Calculated properties

Within LAK on r2SCAN geometries, an O atom (bonded to 3 In and 1 Ga; 2.99 Å from the defect) (the lower in coupling of 2 such) at an O vacancy (charge 0; the missing O was bonded to 3 In and 1 Ga; nearest metals In at 1.9 Å, In at 2.1 Å, In at 2.4 Å, Ga at 2.4 Å and Ga at 3.7 Å) in amorphous phase of In-Ga-Zn-O with 3:2:1 cation stoichiometry (remark: such values missed their lab check; a learned potential made the glass; it may ionize in a larger cell) is found to have a C_Q (e²qQ/h) of ¹⁷O of -1.96 MHz.
Within r²SCAN, an O atom (bonded to 3 Ga; 3.79 Å from the defect) at an O vacancy holding two H (charge 0; as two H on metals; the missing O was bonded to 2 Ga and 1 Zn; nearest metals Ga at 1.8 Å, Ga at 2.4 Å, Zn at 2.6 Å, Ga at 3.0 Å and Ga at 3.6 Å) in amorphous phase of In-Ga-Zn-O with 1:4:1 cation stoichiometry (remark: such values missed their lab check; a learned potential made the glass; includes a lasting rearrangement of the glass) is found to have a C_Q (e²qQ/h) of ¹⁷O of 5.29 MHz and a η$_{Q}$ of 0.23.
An O atom (bonded to 1 In and 3 Zn; 2.92 Å from the defect) at an O vacancy holding two H (charge 0; as two H on metals; the missing O was bonded to 2 In and 2 Zn; nearest metals Zn at 1.9 Å, In at 2.2 Å, In at 2.5 Å, Zn at 2.7 Å and Zn at 3.6 Å) in amorphous In-Zn oxide (In:Zn = 1:5) was studied in LAK on r2SCAN geometries (remark: such values missed their lab check; a learned potential made the glass), where its C_Q (e²qQ/h) of ¹⁷O equals 1.92 MHz.
An O atom (bonded to 3 Ga at 1.90 to 1.95 Å) in amorphous ternary oxide containing indium and gallium in a mole ratio of 1 to 5 (defect-free, quenched sample 3) was studied in LAK on r2SCAN geometries (remark: such values missed their lab check; a learned potential made the glass), where its C_Q (e²qQ/h) of ¹⁷O equals 6.28 MHz.
An O atom (bonded to 2 In and 2 Zn at 2.03 to 2.21 Å) in amorphous ternary oxide containing indium and zinc in a mole ratio of 2 to 1 (defect-free, quenched sample 4) was studied in r2SCAN with semicore states (remark: such values missed their lab check; a learned potential made the glass), where its C_Q (e²qQ/h) of ¹⁷O equals 3.40 MHz.
Within LAK on r2SCAN geometries, an O atom (bonded to 3 In and 2 Zn; 2.92 Å from the defect) at interstitial H (charge +1; as a hydroxyl; nearest metals In at 2.5 Å, Zn at 2.6 Å, In at 2.6 Å, Zn at 2.7 Å and Zn at 2.8 Å) in amorphous phase of In-Ga-Zn-O with 2:1:3 cation stoichiometry (remark: such values missed their lab check; a learned potential made the glass) is found to have a C_Q (e²qQ/h) of ¹⁷O of -2.05 MHz.
Within HSE06 on r2SCAN geometries, an O atom (bonded to 2 In and 1 Ga; 2.78 Å from the defect) at an O vacancy holding one H (charge -1; as H on metal; the missing O was bonded to 1 In and 2 Ga; nearest metals Ga at 1.8 Å, Ga at 2.0 Å, In at 2.4 Å, Ga at 2.8 Å and In at 3.1 Å) in amorphous ternary oxide containing indium and gallium in a mole ratio of 2 to 1 (remark: such values missed their lab check; a learned potential made the glass; it may ionize in a larger cell; metals trap two of the electrons, and in HSE06 such forms are almost never as stable as charge +1) is found to have a C_Q (e²qQ/h) of ¹⁷O of 5.68 MHz.
An O atom (bonded to 3 Ga; 2.64 Å from the defect) at an O vacancy holding one H (charge +1; as H on metal; the missing O was bonded to 3 Ga; nearest metals Ga at 1.7 Å, Ga at 1.8 Å, Ga at 2.6 Å, Ga at 3.3 Å and Ga at 3.4 Å) in amorphous ternary oxide containing gallium and zinc in a mole ratio of 5 to 1 was studied in r²SCAN (remark: such values missed their lab check; a learned potential made the glass; includes a lasting rearrangement of the glass), where its C_Q (e²qQ/h) of ¹⁷O equals 2.95 MHz and its η$_{Q}$ equals 0.83.
Within LAK on r2SCAN geometries, an O atom (bonded to 2 Ga and 1 Zn at 1.82 to 1.96 Å) in amorphous ternary oxide containing gallium and zinc in a mole ratio of 2 to 1 (defect-free, quenched sample 3) (remark: such values missed their lab check; a learned potential made the glass) is found to have a C_Q (e²qQ/h) of ¹⁷O of 5.62 MHz.
An O atom (bonded to 1 In, 1 Ga and 1 Zn; 3.42 Å from the defect) at interstitial H (charge -1; as a hydroxyl; nearest metals Zn at 2.4 Å, Zn at 2.4 Å, Zn at 2.4 Å, Ga at 2.6 Å and In at 2.7 Å) in amorphous phase of In-Ga-Zn-O with 5:1:6 cation stoichiometry was studied in r²SCAN (remark: such values missed their lab check; a learned potential made the glass; it may ionize in a larger cell; metals trap two of the electrons, and in HSE06 such forms are almost never as stable as charge +1; includes a lasting rearrangement of the glass), where its C_Q (e²qQ/h) of ¹⁷O equals 3.83 MHz and its η$_{Q}$ equals 0.55.
Within r²SCAN, an O atom (bonded to 2 In and 2 Zn; 3.49 Å from the defect) at interstitial H (charge -1; as H on metal; nearest metals Zn at 1.7 Å, Zn at 1.8 Å, In at 2.9 Å, Zn at 3.0 Å and Zn at 3.2 Å) in amorphous In-Zn oxide (In:Zn = 1:2) (remark: such values missed their lab check; a learned potential made the glass; usually not the lowest form at this charge) is found to have a C_Q (e²qQ/h) of ¹⁷O of -1.22 MHz and a η$_{Q}$ of 0.73.
An O atom (bonded to 2 In and 1 Zn; 3.59 Å from the defect) at an O vacancy holding two H (charge +2; as one H on metal and a hydroxyl; the missing O was bonded to 3 In; nearest metals In at 2.0 Å, In at 2.3 Å, In at 2.7 Å, Zn at 2.8 Å and In at 3.5 Å) in amorphous ternary oxide containing indium and zinc in a mole ratio of 5 to 1 was studied in r²SCAN (remark: such values missed their lab check; a learned potential made the glass), where its C_Q (e²qQ/h) of ¹⁷O equals 3.68 MHz and its η$_{Q}$ equals 0.15.
Within HSE06 on r2SCAN geometries, an O atom (bonded to 4 In; 2.82 Å from the defect) at an O vacancy holding one H (charge +1; as H on metal; the missing O was bonded to 4 In; nearest metals In at 2.0 Å, In at 2.4 Å, In at 2.5 Å, In at 2.6 Å and In at 3.4 Å) in amorphous In$_{2}$O$_{3}$ (a-In$_{2}$O$_{3}$) (remark: such values missed their lab check; a learned potential made the glass; the sign means little, as η is near 1) is found to have a C_Q (e²qQ/h) of ¹⁷O of 1.90 MHz.
Within HSE06 on r2SCAN geometries, an O atom (bonded to 3 Ga; 3.14 Å from the defect) at interstitial H (charge +1; as a hydroxyl; nearest metals Zn at 2.3 Å, Zn at 2.5 Å, Ga at 2.7 Å, Ga at 3.0 Å and In at 3.0 Å) in amorphous InGaZnO4 (cooled at 270 K/ps) (remark: such values missed their lab check; a learned potential made the glass) is found to have a C_Q (e²qQ/h) of ¹⁷O of 6.15 MHz.
Within r²SCAN, an O atom (bonded to 1 In and 2 Ga; 3.45 Å from the defect) at an O vacancy (charge 0; the missing O was bonded to 3 In; nearest metals In at 1.4 Å, In at 2.1 Å, In at 2.2 Å, Ga at 3.1 Å and Zn at 3.3 Å) in amorphous In-Ga-Zn oxide (In:Ga:Zn = 2:3:1) (remark: such values missed their lab check; a learned potential made the glass) is found to have a C_Q (e²qQ/h) of ¹⁷O of 4.15 MHz and a η$_{Q}$ of 0.89.
Within LAK on r2SCAN geometries, an O atom (bonded to 1 Ga and 3 Zn; 3.07 Å from the defect) at an O vacancy holding one H (charge -1; as H on metal; the missing O was bonded to 4 Zn; nearest metals Zn at 1.7 Å, Zn at 2.0 Å, Zn at 2.3 Å, Zn at 2.7 Å and Zn at 3.3 Å) in amorphous ternary oxide containing gallium and zinc in a mole ratio of 1 to 2 (remark: such values missed their lab check; a learned potential made the glass; it may ionize in a larger cell; metals trap two of the electrons, and in HSE06 such forms are almost never as stable as charge +1; includes a lasting rearrangement of the glass) is found to have a C_Q (e²qQ/h) of ¹⁷O of 1.68 MHz.
An O atom (bonded to 3 Ga and 1 Zn at 1.87 to 2.28 Å) in amorphous phase of In-Ga-Zn-O with 1:2:1 cation stoichiometry (defect-free, quenched sample 7) was studied in r2SCAN with semicore states (remark: such values missed their lab check; a learned potential made the glass), where its C_Q (e²qQ/h) of ¹⁷O equals 3.18 MHz.
Within HSE06 on r2SCAN geometries, an O atom (bonded to 1 Ga and 2 Zn; 3.05 Å from the defect) at an O vacancy (charge 0; the missing O was bonded to 1 Ga and 3 Zn; nearest metals Zn at 1.6 Å, Ga at 1.6 Å, Zn at 1.8 Å, Ga at 3.0 Å and Zn at 3.0 Å) in amorphous Ga-Zn oxide (Ga:Zn = 1:1) (remark: such values missed their lab check; a learned potential made the glass) is found to have a C_Q (e²qQ/h) of ¹⁷O of 3.47 MHz.
An O atom (bonded to 2 Ga and 2 Zn; 2.88 Å from the defect) at an O vacancy (charge 0; the missing O was bonded to 1 Ga and 2 Zn; nearest metals Zn at 1.6 Å, Zn at 1.6 Å, Ga at 1.6 Å, Zn at 3.2 Å and Zn at 3.4 Å) in amorphous Ga-Zn oxide (Ga:Zn = 1:5) was studied in HSE06 on r2SCAN geometries (remark: such values missed their lab check; a learned potential made the glass; the sign means little, as η is near 1), where its C_Q (e²qQ/h) of ¹⁷O equals 4.03 MHz.
An O atom (bonded to 1 In and 2 Ga; 3.14 Å from the defect) at an O vacancy holding two H (charge 0; as two H on metals; the missing O was bonded to 2 In and 1 Ga; nearest metals Ga at 1.9 Å, Ga at 2.7 Å, In at 2.9 Å, Ga at 3.2 Å and In at 3.3 Å) in amorphous In-Ga oxide (In:Ga = 1:2) was studied in HSE06 on r2SCAN geometries (remark: such values missed their lab check; a learned potential made the glass; the sign means little, as η is near 1), where its C_Q (e²qQ/h) of ¹⁷O equals 3.94 MHz.
Within LAK on r2SCAN geometries, an O atom (bonded to 1 In and 2 Zn; 3.28 Å from the defect) at an O vacancy with one H 3.2 Å away (charge -1; as H on metal; the missing O was bonded to 4 Zn; the metals nearest to the vacant site are Zn at 1.5 Å, Zn at 1.6 Å, Zn at 2.0 Å, Zn at 2.7 Å and Zn at 3.2 Å) in amorphous ternary oxide containing indium and zinc in a mole ratio of 1 to 3 (remark: such values missed their lab check; a learned potential made the glass; it may ionize in a larger cell; metals trap two of the electrons, and in HSE06 such forms are almost never as stable as charge +1) is found to have a C_Q (e²qQ/h) of ¹⁷O of 5.00 MHz.